First-principles data

crystal	system	method	remark	ΔBE(C 1s) vs. C bonded to 3 H and 1 N in HfCp(NMe2)3(g) [eV]	C 1s core-electron binding-energy shift excluding final-state screening, relative to C coordinated by 3 H and N in gas-phase HfCp(NMe₂)₃ [eV]	final-state term of ΔE<sub>B</sub>(C 1s) relative to C bonded to 3 H and N in gaseous Hf(C5H5)(NMe2)3 [eV]
am-SiO<sub>2</sub> with a surface OH concentration of 4.1 per nm²	C atom (in a molecule with no bond to the surface; bonded to 3 H and N; one of 6 alike) of intact adsorbed HfCp(NMe2)3, coverage 0.69 × 10¹⁴ cm⁻²	r2SCAN ΔSCF on r2SCAN+rVV10 geometries	not checked against measurements; one small patch, and a learned potential made the glass; the surface is metastable, as it has a lower form; at best metastable, as a reacted form is lower	0.15	0.85	-0.70